crystal, case, functional, clamped-ion piezoelectric constant e33 [C/m²], internal-strain part of the piezoelectric constant e33 [C/m²], clamped-ion elastic constant C33 [GPa]
wurtzite ZnO with Li on 4.17% of the cation sites and Ga on 4.17% of the cation sites, "stress-free, one quasi-random Zn44Li2Ga2O48 cell, single domain", r2SCAN+rVV10, -0.66, 1.97, 312